At the r2SCAN+rVV10 level, RbHC₄O₄Cl₆ (C2/c, #15) shows a bulk modulus B of 14 GPa. According to r2SCAN, La3Rh2In3Ge (P-62m) has a ΔH_f of -0.7 eV/atom. At the r2SCAN level, MoVTa (P4/nmm, #129) shows a plasma frequency ω_p of 6.17 eV, a Fermi velocity v_F (rms) of 4.72 ×10⁵ m/s, a resistivity–mean free path product (ρλ) of 6.77 ×10⁻¹⁶ Ω m², a lowest plasma frequency ω_p of 4.42 eV, a highest plasma frequency ω_p in any direction of 6.87 eV and a resistivity–mean free path product along the best axis of 5.40 ×10⁻¹⁶ Ω m². When As2Se3 (P21/c) is measured, the band gap is 1.85 eV. According to HSE06, monoclinic arsenic triselenide has a calculated energy gap of 2.0 eV. According to r2SCAN+rVV10, AlMgBa₂Te₅ (Cmc2₁, #36) has a 5d-projected local density of states at the Fermi level per eV per barium atom of 0.12, a 3p-projected local density of states at the Fermi level per eV per aluminum atom of 0.035, a 5s-projected local density of states at the Fermi level per eV per tellurium atom of 0.004 and a 5p-projected local density of states at the Fermi level per eV per tellurium atom of 0.82. According to r2SCAN+rVV10, Au₂SrTe₂ (P3̄m1, #164) has a real permittivity ε′ at 633 nm of 12 and an imaginary part of the relative permittivity at 633 nm of 6.6. According to r2SCAN, Li3PrSe3 (R-3) has a shortest Li–Se distance of 2.57 angstrom and a shortest Pr–Se distance of 2.97 angstrom. At the r2SCAN level, KRb₅F₆ (C2/m, #12) shows a r2SCAN-calculated gap in the absence of spin-orbit effects of 6.44 eV. According to r2SCAN+rVV10, InTeSe (P2₁/c, #14) has a single-crystal elastic constant C11 of 24.6 GPa, a single-crystal elastic constant C12 of 18.3 GPa, a single-crystal elastic constant C13 of 8.3 GPa, a single-crystal elastic constant C22 of 47.9 GPa, a single-crystal elastic constant C23 of 6.2 GPa and a single-crystal elastic constant C33 of 55.0 GPa. At the r2SCAN level, AgRu₃Y₄ (P4/mmm, #123) shows an electric field gradient (EFG) V_zz at yttrium nuclei of 1.98 ×10²¹ V/m², an yttrium electric field gradient (EFG) asymmetry parameter of 0.87, an electric field gradient (EFG) V_zz at silver nuclei of 0.77 ×10²¹ V/m² and a silver electric field gradient (EFG) asymmetry parameter of 0.00. According to r2SCAN+rVV10, C₆H₁₄N₄O₈S₂ (Cc, #9) has a N 2p electron count per atom (filled states) of 4.0, a centroid of the occupied N 2p PDOS (E_VBM = 0) of -7.57 eV, a S 3p electron count per atom (filled states) of 1.3 and a centroid of the occupied S 3p PDOS (E_VBM = 0) of -6.96 eV. According to r2SCAN+rVV10, NiBa₂P₂ (C2/m, #12) has a maximum ρλ over the transport axes of 110 ×10⁻¹⁶ Ω m². At the r2SCAN level, Ru₃Bi₇O₁₈ (Cm, #8) shows a shortest Ru–O distance of 1.86 angstrom and a shortest Bi–O distance of 2.06 angstrom. According to r2SCAN, ScRh2Sn (Fm-3m) has a volume dependence of the magnetic moment, ∂ln m/∂ln V of 2.97 and a bulk modulus (K) of 169 GPa. At the r2SCAN level, PdRh5Te8 (F-43m) shows a 4d-projected local density of states at the Fermi level per eV per palladium atom of 0.32, a 4d-projected local density of states at the Fermi level per eV per rhodium atom of 0.59, a 5s-projected local density of states at the Fermi level per eV per tellurium atom of 0.026 and a 5p-projected local density of states at the Fermi level per eV per tellurium atom of 0.41. At the r2SCAN+U level, SrZnNi(PO4)2 (P-1) shows a mean atoms-in-molecules (AIM) basin volume for Sr of 17.0 Å³, a mean atoms-in-molecules (AIM) basin volume for Zn of 9.7 Å³, a mean atoms-in-molecules (AIM) basin volume for Ni of 8.9 Å³, a mean atoms-in-molecules (AIM) basin volume for P of 2.8 Å³ and a mean atoms-in-molecules (AIM) basin volume for O of 14.0 Å³. At the r2SCAN level, Ni₂Ce₃B₂N₃ (I4/mmm, #139) shows an electric field gradient (EFG) V_zz at nickel nuclei of -0.53 ×10²¹ V/m², a nickel electric field gradient (EFG) asymmetry parameter of 0.00, a modulus of the nickel nuclear quadrupole coupling e²Qq/h of 2.07 MHz, a highest Ni NQR frequency of 1.03 MHz, an electric field gradient (EFG) V_zz at boron nuclei of -1.21 ×10²¹ V/m² and a boron electric field gradient (EFG) asymmetry parameter of 0.00. According to r2SCAN, Al₄Ni₂Fe (R3̄m, #166) has a net spin moment of 0.0 μ_B/atom. According to r2SCAN+rVV10 shifted to the HSE06 gap, ReTe₂Cl₁₂ (P1̄, #2) has a calculated blueshift of the absorption onset from the bandgap of 0.10 eV, a threshold energy for direct absorption of 10 per micrometer of 3.65 eV, an α at 589 nm (direct transitions only) of 0.00 per μm and a η_max of an ideal 0.5 μm thick solar cell (direct transitions only) of 8.0 %. According to r2SCAN, Au₄LaCa (I4̄m2, #119) has a free-carrier plasma energy without interband screening of 3.56 eV, an unscreened plasma energy (minimum over polarisation directions) of 3.35 eV, a lowest plasmon frequency of 10.39 eV, a LSPR quality factor −ε′/ε″ (λ = 633 nm) of 0.41, a solar absorptance of an opaque sample of 42 % and a daylight transmittance of a 10 nm film of 39 %. At the r2SCAN+rVV10 level, C₂H₁₂GaN₂O₁₁P₃ (Cc, #9) shows a ΔH_f of -1.3 eV/atom. At the r2SCAN level, LiSrAlF6 (P21/c) shows a density-of-states mass of conduction electrons of 0.58 m₀, a N_c at 300 K of 1.1e+19 per cm³, a gap to the next-higher conduction band of 1.32 eV, a hole effective mass m_p* of 22 m₀, an effective hole mass for density of states calculations of 21 m₀ and an effective density of states at the valence band edge at 300 K of 2.5e+21 per cm³. According to r2SCAN+U+rVV10, TlCoCl4 (P-1) has a ΔH_f of -0.9 eV/atom. At the r2SCAN level, Sr6Ir(CN2)2N3 (P21212) shows a mean atoms-in-molecules (AIM) basin volume for Sr of 18.3 Å³, a mean atoms-in-molecules (AIM) basin volume for Ir of 29.0 Å³, a mean atoms-in-molecules (AIM) basin volume for C of 6.3 Å³ and a mean atoms-in-molecules (AIM) basin volume for N of 18.6 Å³.